1. GdCoSi (P4/nmm): r2SCAN V/N 17.5 Å^3/atom
2. Y₂CoGa₈ (P4/mmm): r2SCAN V/N 17.7 Å^3/atom
3. LuAgS2 (I41/amd): r2SCAN+rVV10 V/N 20.6 Å^3/atom
4. ordered Hf₀.₅Zr₀.₅O₂ (P2₁): r2SCAN V/N 11.7 Å^3/atom
5. CrIr₇ (Fm3̄m): r2SCAN V/N 14.1 Å^3/atom
6. HoNiAl (P6̄2m): r2SCAN V/N 17.6 Å^3/atom
7. Ti₅NbRh₆ (Immm): r2SCAN V/N 14.8 Å^3/atom
8. quadruple perovskite SrCu₃Ru₄O₁₂: r2SCAN V/N 10.3 Å^3/atom
9. Nb₅V₂ (I4/mmm): r2SCAN V/N 17.0 Å^3/atom
10. Sc₃TlN (Pm3̄m): r2SCAN V/N 17.6 Å^3/atom
11. CsSnSe3 (P-1): r2SCAN+rVV10 V/N 33.8 Å^3/atom
12. Pd23SnSb12Te12 (R3): r2SCAN V/N 21.6 Å^3/atom
13. cubic perovskite BaMoO₃ (Pm3̄m): r2SCAN+rVV10 V/N 13.2 Å^3/atom
14. ordered Mg₀.₅Zn₀.₅O (I4̄2d): r2SCAN+rVV10 V/N 11.7 Å^3/atom
15. Y₂Ti₃O₉ (Pnma): r2SCAN V/N 11.7 Å^3/atom
16. Bi₂SnTe₄ (R3̄m): r2SCAN+rVV10 V/N 34.6 Å^3/atom
17. ordered Mg₀.₂₅Cd₀.₇₅Te (P4̄m2): r2SCAN+rVV10 V/N 34.3 Å^3/atom
18. ScNiAl2 (Cmcm): r2SCAN V/N 15.8 Å^3/atom
19. Fe3Ni2N (P4132): r2SCAN+rVV10 V/N 10.1 Å^3/atom
20. Bi₈Se₃ (R3̄m): rev-vdW-DF2 V/N 32.5 Å^3/atom
21. YNi₃ZnAl (P2/m): r2SCAN V/N 14.5 Å^3/atom
22. Pb7PtZr8O24 (P1): B3LYP V/N 14.8 Å^3/atom
23. Cu₅Au₇ (C2/m): r2SCAN V/N 15.1 Å^3/atom
24. ZrRu₃B (Pm3̄m): r2SCAN V/N 13.8 Å^3/atom